We ran DFT (PBEsol) on the cesium palladium hydride Cs2PdH2 in #139 (remark: without LO-TO splitting) and found that its highest-frequency Γ mode without LO–TO splitting is 1697 1/cm.
We ran PET-OMAD-S (machine-learned potential) on Cu2HgSnS2Se2 in Fmm2 (remark: without LO-TO splitting) and found that its highest-frequency Γ mode without LO–TO splitting is 301 1/cm.
When BaNi2SbAs in #107 is calculated with DFT (PBEsol) (remark: without LO-TO splitting), the highest-frequency Γ mode without LO–TO splitting is 239 1/cm.
We ran r2SCAN meta-GGA on the Nb-W-V compound Nb3W2V in #123 (remark: without LO-TO splitting) and found that its highest-frequency Γ mode without LO–TO splitting is 250 1/cm.
When ordered Ga0.875Al0.125P in #160 is calculated with DFT (PBEsol) (remark: without LO-TO splitting), the highest-frequency Γ mode without LO–TO splitting is 455 1/cm.
When the hafnium arsenide HfAs in #129 is calculated with HSE06 hybrid DFT (remark: without LO-TO splitting), the highest-frequency Γ mode without LO–TO splitting is 219 1/cm.
We ran r2SCAN meta-GGA on LuMgNO in P4/mmm (remark: without LO-TO splitting) and found that its highest-frequency Γ mode without LO–TO splitting is 536 1/cm.
When Ag2CuIn in Pmm2 is calculated with MACE-MPA-0 (machine-learned potential) (remark: doubtful: it relaxed to a cell whose proportions differ from the given one's by over 8%; without LO-TO splitting), the highest-frequency Γ mode without LO–TO splitting is 144 1/cm.